{"compound": "monoclinic Al1 As1 B3 N1 P2", "space_group": "Pm, no. 6", "method": "vdW-DF3-opt2", "remark": "doubtful: it includes the strain energy of another functional's geometry", "energy of mixing from B3AlNP3 and B3AlNAs3 in the Amm2 structure [meV/atom]": 23.85}